Computed values

r²SCAN predicts that tetragonal Mn3Na2O10Y2 (I4/mmm, No. 139) has a largest local spin magnetic moment μ_spin of 2.750 μ_B.
PBE predicts that rhombohedral B6Ba2CoO12 (R-3, No. 148) has a largest local spin magnetic moment μ_spin of 2.631 μ_B.